DFT results

LAK on r2SCAN+rVV10 geometries run on N-doped 2H-WS2 (P63/mmc) with 1% of S sites substituted (3.7×10²⁰ cm⁻³), bulk layered crystal, periodic array of neutral dopants, at the undoped r2SCAN+rVV10 lattice, no spin-orbit coupling (remark: not checked against measurements) finished: Fermi level below the valence band edge (undoped host with as many holes in jellium) = 0.277 eV
r2SCAN+rVV10//rev-vdW-DF2 run on HI(ads) → H(ads) + I(ads) on Co/Si-terminated CoSi(100) with a preadsorbed I coverage of 6.0 nm⁻², 1.17 nm² cell (remark: the same calculation in rev-vdW-DF2 missed its lab check on clean surfaces' barriers; the slab's lower magnetic state isn't used) finished: activation barrier from the adsorbed reactant = 0.71 eV, reverse activation barrier from the separately adsorbed products = 0.87 eV, energy of the transition state relative to the gas-phase reactant = 0.34 eV